tetragonal CsN3 (I4/mcm) by r2SCAN meta-GGA => r2SCAN electronic dielectric constant 2.54
TbSF (P4/nmm) by r2SCAN meta-GGA => r2SCAN electronic dielectric constant 5.37
Li$_{2}$Mg$_{2}$Ge$_{5}$O$_{13}$ (P$\bar{1}$) by r2SCAN meta-GGA => r2SCAN electronic dielectric constant 2.87
Sr$_{3}$Si$_{2}$As$_{4}$ (C2/c) by r2SCAN meta-GGA => r2SCAN electronic dielectric constant 8.35
TlGaTe2 (I4/mcm) by r2SCAN meta-GGA => r2SCAN electronic dielectric constant 11.72
Ag4TeO5 (C2/c) by r2SCAN meta-GGA => r2SCAN electronic dielectric constant 6.94
sulvanite-type Cu$_{3}$VTe$_{4}$ by r2SCAN meta-GGA => r2SCAN electronic dielectric constant 10.09
La4Nb3VO16 (P-4) by r2SCAN meta-GGA => r2SCAN electronic dielectric constant 4.40
Ag$_{2}$CdSiSe$_{2}$S$_{2}$ (C2) by r2SCAN meta-GGA => r2SCAN electronic dielectric constant 6.51
RuSeS (P2$_{1}$3) by r2SCAN meta-GGA => r2SCAN electronic dielectric constant 15.47
monoclinic BaSi$_{2}$O$_{5}$ by r2SCAN meta-GGA => r2SCAN electronic dielectric constant 2.62
wittichenite (BiCu$_{3}$S$_{3}$) by r2SCAN meta-GGA => r2SCAN electronic dielectric constant 10.31